DFT results

An O atom (bonded to 1 In and 3 Zn at 1.96 to 2.15 Å) in InGaZnO4 (amorphous, low density, 4.75 g/cm³) (quenched structure 6, no defects) was studied in DFT-r2SCAN (remark: such values missed their lab check; a learned potential made the glass), where its ¹⁷O NMR quadrupolar coupling parameter C_Q equals -1.73 MHz and its η (EFG) equals 0.41.